First-principles data

r2SCAN predicts that a dilute P impurity in tetragonal Au2Si2Sr (space group I4/mmm) (remark: it replaces Si; with a chemical potential of 0.0 eV for the replaced atom) has a solution energy referenced to the solute's elemental chemical potential of -0.34 eV.
r²SCAN with HSE06 band edges predicts that H at an interstitial site in monoclinic Ag3P11 (space group Cm) (under the most favorable growth conditions for the defect) has a midgap formation energy of 1.41 eV.
r²SCAN with HSE06 band edges predicts that Y-site Zr in tetragonal yttrium molybdate (space group P-421m) (under the most favorable growth conditions for the defect) (remark: further charges may be stable) has a midgap formation energy of -0.13 eV.
HSE06 predicts that the (001) surface of MgZn7O8 (space group Cm) (ending in Zn2O2 over MgZnO2, from the bulk band edges) has an E_vac − E_VBM of 7.12 eV.